Simulation summary

| crystal | case | functional | remark | mean bond length in cation plane 7 from the P+ surface [Å] | mean bond length in cation plane 8 from the P+ surface [Å] |
|---|---|---|---|---|---|
| free-standing (011) slab of polar orthorhombic (Pca21) Hf0.5Zr0.5O2 with 8 cation layers | polar axis c, Hf and Zr in alternate planes, at +1.5% biaxial strain, with 1 × (OH⁻ added on the positive face and H⁺ added on the negative face) per 39 Å² cell | r²SCAN+rVV10 | not checked against measurements | 2.154 | 2.093 |